Calculations on Bi₂SbTe₃ [P-3m1] with r2SCAN+rVV10 yield a mean Bader charge (Bi) of 0.40 e, a mean Bader charge (Sb) of 0.59 e and a mean Bader charge (Te) of -0.47 e.
With r2SCAN+U shifted to the HSE06 gap, we obtain for SrCaCoF7 [Pnma] a refractive index at 589 nm (along a) of 1.54, a refractive index at 589 nm (along b) of 1.49 and a refractive index at 589 nm (along c) of 1.53.